First-principles data

Compound & Space group & Method & Result \\
\hline
Ba₃GaO & Pm-3m & r²SCAN+rVV10 & ħω_p 2.92 eV; Fermi velocity v_F (rms) 3.91 ×10⁵ m/s; resistivity–mean free path product (ρλ) 24.2 ×10⁻¹⁶ Ω m²; transport spin polarization P_t -51 % \\
La₃YIr₈ & R3m & r2SCAN & ħω_p 2.38 eV; Fermi velocity v_F (rms) 3.52 ×10⁵ m/s; resistivity–mean free path product (ρλ) 31.7 ×10⁻¹⁶ Ω m²; lowest Drude plasma frequency 2.35 eV; maximum plasma frequency 2.40 eV; resistivity × MFP along the best axis 31.4 ×10⁻¹⁶ Ω m² \\